At the r2SCAN+rVV10 level, Y2PdSn (Fm-3m, cubic) shows a formation energy from the elements of -0.82 eV per atom.